First-principles data

a-InGaZnO<sub>4</sub> (low density, 5.53 g/cc), H atom (of a hydroxyl; nearest O at 0.981 and 2.05 Å; its O has Ga at 2.03 Å (which has 5 O), In at 2.08 Å (4 O)) at interstitial H (charge +1; as a hydroxyl; nearest metals Ga at 2.4 Å, In at 2.7 Å, Ga at 2.8 Å, Zn at 2.9 Å and In at 3.5 Å) by r2SCAN (remark: such values missed their lab check, which had only other elements; a learned potential made the glass) => quadrupole coupling C_Q of ²H 0.252 MHz, field-gradient asymmetry η 0.09